formula & symmetry & functional & mean distance from Pb to its 2 nearest neighbours [Å] & mean distance from Sn to its 2 nearest neighbours [Å] \\
\hline
SnPb2HgSeTe3 & Pm & PBEsol & 2.985 & 2.939 \\